Simulation summary

BaAg2SiSTe3 (Cm); DFT-PBEsol; bulk elastic modulus: 36 GPa
Pt7Zn (Fm-3m); optB86b-vdW; bulk elastic modulus: 250 GPa
RuIr2Si2 (P-3m1); PET-MAD-S 1.6 (machine-learned potential); bulk elastic modulus: 212 GPa
KMg2BO3Br2 (R32); SevenNet-0 (machine-learned potential); bulk elastic modulus: 23 GPa
Au3Zn (Pm-3m); MACE-MPA-0 (machine-learned potential); bulk elastic modulus: 122 GPa
CaCoGeSi2 (I4mm); PET-OMat-S (machine-learned potential); bulk elastic modulus: 92 GPa
ScHfPtPd (F-43m); DFT-PBEsol; bulk elastic modulus: 160 GPa
Sr4Po3S (Pm-3m); PET-MAD-S 1.6 (machine-learned potential); bulk elastic modulus: 34 GPa
HgPb3Se3Te (R3m); GFN1-xTB (tight binding); bulk elastic modulus: 33 GPa
Ca2HfNbN4 (P2/m); DFT-PBEsol; bulk elastic modulus: 193 GPa
CsScS2 (R-3m); DFT-PBEsol; bulk elastic modulus: 51 GPa
Ta2Mo3IrAl2 (P4mm); DFT-PBEsol; bulk elastic modulus: 223 GPa
Mg5SSeTe3 (R3m); MACE-MPA-0 (machine-learned potential); bulk elastic modulus: 44 GPa
V3AgCu (I4mm); DFT-PBEsol; bulk elastic modulus: 175 GPa
CrCo8 (I4/mmm); DFT-PBEsol (remark: doubtful); bulk elastic modulus: 229 GPa
TiMg2 (P6/mmm); DFT-HSE06; bulk elastic modulus: 63 GPa
MgZn2CdS2Se2 (Pm); DFT-HSE06; bulk elastic modulus: 60 GPa
Mg2Hf2Zr (I4/mmm); DFT-PBEsol; bulk elastic modulus: 71 GPa
TaTiW2 (Fm-3m); DFT-PBEsol; bulk elastic modulus: 234 GPa
Mn3Fe2NiAl6 (Cmmm); DFT-PBEsol; bulk elastic modulus: 167 GPa
ZrCdZn2 (F-43m); DFT-PBEsol; bulk elastic modulus: 101 GPa
YAg2Al3 (P6/mmm); DFT-HSE06; bulk elastic modulus: 92 GPa
VGeSi (I4mm); DFT-PBEsol; bulk elastic modulus: 164 GPa
KNaZn2As2 (P-3m1); DFT-PBEsol; bulk elastic modulus: 37 GPa